Simulation summary

Task: estimate the HSE06-D3(BJ) on r²SCAN+rVV10 geometries result for a bilayer of GaSe-type GaInSe2 (Se-Ga-In-Se from the bottom) on ZrSe2 midway between AbC AbbA and AbC BccB stacking (site letters run upward, cations lowercase and anions uppercase, layers constrained to equal in-plane lattice constants) (remark: not checked against measurements).
Answer: potential step (top vacuum minus bottom vacuum) -264.9 mV